Q: What does r2SCAN give for SrPd3Sb2 (C2/m)?
A: The V/N is 22 A^3/atom.

Task: estimate the r2SCAN result for Sc5PtZn4 (P4/mmm).
Answer: V/N 18 A^3/atom